| crystal | space group | system | method | Eg used (HSE06+SOC, < 0 for band overlap) [eV] |
|---|---|---|---|---|
| Tl2CuCdScTe4 | #160 | temperature: 600, bands: hse06, doping: 19 | r²SCAN's bands fitted to HSE06's (with spin-orbit coupling) | 0.75 |
| CuAu3Ga2Al2Te8 | P-4 | temperature: 900, bands: hse06, doping: 19 | r²SCAN's bands fitted to HSE06's (with spin-orbit coupling) | 0.76 |
| ZnInAlGeN4 | I-4 | temperature: 600, bands: hse06, doping: 21 | r²SCAN's bands fitted to HSE06's (with spin-orbit coupling) | 2.82 |
| AuSbTe | #15 | temperature: 600, bands: hse06, doping: 19 | r²SCAN's bands fitted to HSE06's (with spin-orbit coupling) | 0.41 |
| HfTe | P-6m2 | - | r²SCAN's bands fitted to HSE06's (with spin-orbit coupling) | -0.13 |
| LaScPd2Bi2 | R3m | temperature: 300, bands: hse06, doping: 20 | r²SCAN's bands fitted to HSE06's (with spin-orbit coupling) | 0.15 |
| CsCu2Br3 | #63 | temperature: 600, bands: hse06, doping: 21 | r²SCAN's bands fitted to HSE06's (with spin-orbit coupling) | 3.06 |
| cadmium diarsenide (CdAs2) | #98 | temperature: 900, bands: hse06, doping: 19 | r²SCAN's bands fitted to HSE06's (with spin-orbit coupling) | 0.93 |
| Y2TeSe2 | Immm | temperature: 300, bands: hse06, doping: 19 | r²SCAN's bands fitted to HSE06's (with spin-orbit coupling) | 1.76 |
| NaGeTe2 | #13 | temperature: 600, bands: hse06, doping: 21 | r²SCAN's bands fitted to HSE06's (with spin-orbit coupling) | 1.39 |
| O3-NaRhO2 | R-3m | temperature: 600, bands: hse06, doping: 21 | r²SCAN's bands fitted to HSE06's (with spin-orbit coupling) | 3.22 |
| Tl2Ga4Te9 | #83 | temperature: 600, bands: hse06, doping: 19 | r²SCAN's bands fitted to HSE06's (with spin-orbit coupling) | 1.21 |
| HfMoTe2SeS | #164 | temperature: 300, bands: hse06, doping: 20 | r²SCAN's bands fitted to HSE06's (with spin-orbit coupling) | 0.09 |
| cubic inverse perovskite Ca3GeO | - | temperature: 300, bands: hse06, doping: 20 | r²SCAN's bands fitted to HSE06's (with spin-orbit coupling) | 0.42 |
| ZnGaAlGeN4 | #7 | - | r²SCAN's bands fitted to HSE06's (with spin-orbit coupling) | 3.72 |
| B1 lanthanum nitride | - | temperature: 600, bands: hse06, doping: 19 | r²SCAN's bands fitted to HSE06's (with spin-orbit coupling) | 0.65 |
| copper(III) oxide (Cu2O3) | #43 | temperature: 600, bands: hse06, doping: 21 | r²SCAN's bands fitted to HSE06's (with spin-orbit coupling) | 1.52 |
| BiSb3Te6 | #166 | temperature: 600, bands: hse06, doping: 19 | r²SCAN's bands fitted to HSE06's (with spin-orbit coupling) | 0.17 |
| Ba3BN3 | #63 | temperature: 900, bands: hse06, doping: 19 | r²SCAN's bands fitted to HSE06's (with spin-orbit coupling) | 1.79 |
| palladium diphosphide (PdP2) | #205 | temperature: 600, bands: hse06, doping: 21 | r²SCAN's bands fitted to HSE06's (with spin-orbit coupling) | 0.35 |
| HfTeS | #12 | temperature: 600, bands: hse06, doping: 20 | r²SCAN's bands fitted to HSE06's (with spin-orbit coupling) | 0.00 |
| CdZnAs2 | #29 | temperature: 600, bands: hse06, doping: 19 | r²SCAN's bands fitted to HSE06's (with spin-orbit coupling) | 0.67 |
| Hf3S4 | #58 | - | r²SCAN's bands fitted to HSE06's (with spin-orbit coupling) | -0.58 |
| silicon carbide (SiC) | #166 | temperature: 900, bands: hse06, doping: 19 | r²SCAN's bands fitted to HSE06's (with spin-orbit coupling) | 1.78 |